- short-circuited TiN(111)/Hf0.5Zr0.5O2(001)/TiN(111) capacitor with a polar Pca2_1 film and Ti-terminated electrodes, 6 cation planes thick, ordered alloy, rock-salt TiN strained to fit the film, abrupt single-domain model, polarization counted from cubic fluorite, at the interface that the polarization points away from: r2SCAN+rVV10 (remark: not checked against measurements; the film became distorted at an interface) interfacial Hf–Ti contact density (Hf in the film, Ti in the electrode) 12.6 per nm², shortest Hf(film)–Ti(electrode) distance 2.90 Å, average length of interfacial contacts between Hf atoms of the film and Ti atoms of the electrode 3.39 Å